{"formula": "low quartz (SiO2)", "case": "vacancy on the O sublattice (V_{O}), net charge +2 e", "xc": "r²SCAN", "Bader charge on a single O atom at 3.5 Å from the defect centre [e]": -1.58, "Bader charge on a single Si atom at 3.6 Å from the defect centre [e]": 3.15, "Bader charge on a single O atom at 3.7 Å from the defect centre [e]": -1.59, "Bader charge on a single O atom at 4.1 Å from the defect centre [e]": -1.61, "mean Bader charge on 2 Si atoms at 4.4 Å from the defect centre [e]": 3.21, "Bader charge on a single O atom at 4.4 Å from the defect centre [e]": -1.59}
{"formula": "non-crystalline InGaZnO4 carrying 6.9 OH per nm² of surface", "case": "surface O atom (bonded to H and Ga, and to Si of the adsorbate; 0.2 Å above the adsorbate-free surface's top heavy atom) beside intact adsorbed SiH2I2, 0.86 nm⁻² coverage", "xc": "r²SCAN on r²SCAN+rVV10 geometries", "remark": "one small patch, and a learned potential made the glass; the surface is metastable, as it has a lower form; at best metastable, as a reacted form is lower", "ground-state partial charge on O from Bader analysis [e]": -1.37, "Bader charge of O with the core hole (hole charge included) [e]": -0.93}
{"formula": "baddeleyite-type HfO2", "case": "Cu interstitial (Cu_{i}), charge +1, atom: O with 1 Cu at 1.91 Å and 3 Hf at 2.11 to 2.20 Å, 1.9 Å from the defect", "xc": "r²SCAN", "ground-state q_Bader(O) [e]": -1.27, "shift in the QTAIM atomic charge of O from its value in the defect-free crystal [e]": 0.03}
{"formula": "surface-hydroxylated m-ZrO2(-111) (4.5 OH_br/nm²)", "case": "O atom (in HO2; bonded to H and O, and to Zr of the surface; donating an H bond to O) of reacted H2O2 (split into HO2 (on Zr) and H (on O)), 0.75 nm⁻² coverage", "xc": "r²SCAN on r²SCAN+rVV10 geometries", "remark": "other products may be lower; less sure, as electrons probably drifted into a level that the hole pulls down", "Bader charge of O with the core hole (hole charge included) [e]": -0.52, "adsorbate Bader electron gain in the core-hole state (overstates charge transfer)": 0.41}
{"formula": "bixbyite In2O3", "sg": "Ia-3", "case": "interstitial O next to interstitial O, charge -2", "xc": "r²SCAN", "partial charge q from Bader analysis of one O atom 2.4 Å away from the defect center, the higher in signed value of 2 types there [e]": -0.72, "Bader charge on a single In atom at 2.9 Å from the defect centre [e]": 1.96, "Bader charge on a single O atom at 3.3 Å from the defect centre [e]": -1.28, "Bader charge on a single In atom at 3.5 Å from the defect centre [e]": 1.96, "Bader charge on a single O atom at 3.5 Å from the defect centre [e]": -1.28, "Bader charge on a single In atom at 4.0 Å from the defect centre [e]": 1.97}
{"formula": "bare (0001)-oriented ruthenium surface", "case": "O atom (in C5H7CuO2; bonded to C, and to Ru of the surface) of the adsorbed product of the step Cu(acac)2 → Cu(acac)* + acac*, 0.99 nm⁻² coverage", "xc": "r²SCAN on r²SCAN+rVV10 geometries", "remark": "the product may have lower forms", "ground-state partial charge on O from Bader analysis [e]": -1.12, "Bader charge of O with the core hole (hole charge included) [e]": -0.72, "adsorbate Bader electron gain in the core-hole state (overstates charge transfer)": 0.79}
{"formula": "amorphous Al2O3 with 7.2 OH per nm²", "case": "surface O atom (bonded to H and 2 Al; donating an H bond to O; 2.6 Å below the adsorbate-free surface's top heavy atom) beside intact adsorbed HfBr4, coverage 0.90 per nm²", "xc": "r²SCAN on r²SCAN+rVV10 geometries", "remark": "one small patch, and a learned potential made the glass; the surface is metastable, as it has a lower form; a bond of the surface opens", "ground-state partial charge on O from Bader analysis [e]": -1.54, "Bader charge of O with the core hole (hole charge included) [e]": -0.92}
{"formula": "HfZrO4", "sg": "Pc", "case": "Si–vacancy defect pair (Si_{Hf}–V_{O}), polar orthorhombic phase, alternating Hf/Zr (001) layers, charge state 0, O site coordinated by 2 Hf (2.04–2.13 Å) and 1 Zr (2.17 Å)", "xc": "r²SCAN", "Bader charge on a single O atom at 2.1 Å from the defect centre [e]": -1.49, "Bader charge on a single O atom at 2.2 Å from the defect centre [e]": -1.49, "Bader charge on a single O atom at 2.4 Å from the defect centre [e]": -1.49, "Bader charge on a single O atom at 2.5 Å from the defect centre [e]": -1.27, "Bader charge on a single O atom at 2.6 Å from the defect centre [e]": -1.28, "Bader charge on a single Hf atom at 2.9 Å from the defect centre [e]": 2.56}